ordered WS0.5Se1.5 (P-3m1), P-3m1-type order, 5% pairs of dissimilar atoms by SevenNet-l3i5+D3(BJ) (machine-learned potential) → energy relative to the P3m1 ordering 1.657 meV per atom
ordered WS1.5Se0.5 (P-3m1), P-3m1-type order, 5% pairs of dissimilar atoms by PET-MAD-S 1.6 (machine-learned potential) (remark: doubtful: it includes the strain energy of another functional's geometry) → energy relative to the P3m1 ordering 1.232 meV per atom
ordered ZnSe0.5Te0.5 (Pmc2_1) by PBE+D3(BJ) → energy relative to the P3m1 ordering -13.06 meV per atom
PtSSe (P1) by r2SCAN (remark: doubtful: it includes the strain energy of another functional's geometry) → energy relative to the P3m1 ordering -7.805 meV per atom
Mo2SSe3 (P-6m2) by PBE+D3(BJ) → energy relative to the P3m1 ordering 2.653 meV per atom
ordered InSe0.75S0.25 (P-6m2) by HSE06 (remark: doubtful: it includes the strain energy of another functional's geometry) → energy relative to the P3m1 ordering 0.038 meV per atom
AgNaCl2 (P-3m1) by rSCAN (remark: doubtful: it includes the strain energy of another functional's geometry) → energy relative to the P3m1 ordering -2.779 meV per atom
WSSe (P-6m2) by rev-vdW-DF2 → energy relative to the P3m1 ordering 1.957 meV per atom